crystal; symmetry; theory; result
Mg1 Sr1; Pm3̄m; DFT (r2SCAN); bulk modulus K 21 GPa
C2 Hf4 Pb1 Se1; P6̄m2; DFT (LDA); near-Fermi-level density of states (DOS, window half-width ≈ 0.2 eV) 0.298 states/eV per atom